Calculated properties

With PBE, we obtain for ordered GaP0.5As0.5 (space group Ima2) an energy relative to the P-4m2 order of 0.953 meV/atom.